First-principles data

Calculations on a (010) slab of ZnTi$_3$N in No. 63 with r2SCAN meta-GGA yield a WF of 4.00 eV.

With r2SCAN+rVV10, against HSE06's band edges, we obtain for a Cl interstitial in CdMg$_2$SeS$_2$ in No. 36 a donor ionisation energy (E$_C$ − E$_D$) of 1.61 eV, an acceptor ionization energy ΔE$_A$ from the valence band edge of 1.83 eV and a depth of the defect's deepest level from the nearer band edge of 1.61 eV.